Computed values

r²SCAN run on YMgRhAu in F-43m finished: V/N = 19.0 Å^3/atom
r²SCAN run on Cd4SeF6 in R-3m finished: V/N = 14.9 Å^3/atom
r²SCAN run on Cs1 Na1 O8 Tc2 in R-3m finished: V/N = 17.7 Å^3/atom
r²SCAN run on Hf2 Mg2 Rh3 in R-3m finished: V/N = 18.1 Å^3/atom